| Formula | Symmetry | Method | Lowest optical-branch frequency at the BZ center (negative for an imaginary mode) [cm⁻¹] |
|---|---|---|---|
| orthorhombic AgAl5 | Pmmm, no. 47 | GGA-PBEsol | 81.97 |